Calculated properties

HSE06 run on Mg4VO5 in C2/m, temperature: 300 (remark: without scattering by spins) finished: lattice thermal conductivity in its best direction at 300 K by the Boltzmann equation in HSE06 = 33.54 W/(m K), mean lattice thermal conductivity with one isotope of each element at 300 K by the Boltzmann equation in HSE06 = 28.53 W/(m K), lattice thermal conductivity along a at 300 K by the Boltzmann equation in HSE06 = 26.26 W/(m K), lattice thermal conductivity along b at 300 K by the Boltzmann equation in HSE06 = 33.54 W/(m K), lattice thermal conductivity along c at 300 K by the Boltzmann equation in HSE06 = 24.51 W/(m K)